{"formula": "Al2In9Sr3", "sg": "Immm, orthorhombic", "xc": "DFT (r2SCAN)", "density of electronic states at εF [per eV per atom]": 0.36}
{"formula": "BiC2Hf4Sb", "sg": "P-6m2, hexagonal", "xc": "DFT (r2SCAN)", "density of electronic states at εF [per eV per atom]": 0.39}
{"formula": "Ag3CaY2", "sg": "P-3m1, trigonal", "xc": "DFT (r2SCAN)", "density of electronic states at εF [per eV per atom]": 0.60}
{"formula": "Zr4NbC4", "sg": "I4/m", "xc": "DFT (r2SCAN)", "density of electronic states at εF [per eV per atom]": 0.48}
{"formula": "MgPd4Sc5", "sg": "P4/mmm, tetragonal", "xc": "DFT (r2SCAN)", "density of electronic states at εF [per eV per atom]": 0.69}
{"formula": "La4Ni3Ru", "sg": "Pmm2, orthorhombic", "xc": "DFT (r2SCAN)", "density of electronic states at εF [per eV per atom]": 0.72}
{"formula": "HfInPdRh", "sg": "F-43m, cubic", "xc": "DFT (r2SCAN)", "density of electronic states at εF [per eV per atom]": 0.57}
{"formula": "V6Mo5Co", "sg": "Immm", "xc": "DFT (r2SCAN)", "density of electronic states at εF [per eV per atom]": 0.60}
{"formula": "Y5ScIn3", "sg": "P-62m", "xc": "DFT (r2SCAN)", "density of electronic states at εF [per eV per atom]": 0.49}
{"formula": "MnSc8Zn2", "sg": "C2/m, monoclinic", "xc": "DFT (r2SCAN)", "density of electronic states at εF [per eV per atom]": 0.64}
{"formula": "Al2RhV", "sg": "P4/mmm, tetragonal", "xc": "DFT (r2SCAN)", "density of electronic states at εF [per eV per atom]": 0.63}
{"formula": "Al2Au8Ge", "sg": "C2/m, monoclinic", "xc": "DFT (r2SCAN)", "density of electronic states at εF [per eV per atom]": 0.25}
{"formula": "ThNi2H2", "sg": "P6/mmm", "xc": "DFT (r2SCAN)", "density of electronic states at εF [per eV per atom]": 0.47}
{"formula": "Ag2Ga5Mg5", "sg": "C2/m, monoclinic", "xc": "DFT (r2SCAN)", "density of electronic states at εF [per eV per atom]": 0.30}
{"formula": "La4Ni2Rh", "sg": "Fdd2, orthorhombic", "xc": "DFT (r2SCAN)", "density of electronic states at εF [per eV per atom]": 0.94}
{"formula": "KGaSnTe3", "sg": "Cmcm", "xc": "r2SCAN+rVV10", "density of electronic states at εF [per eV per atom]": 0.055}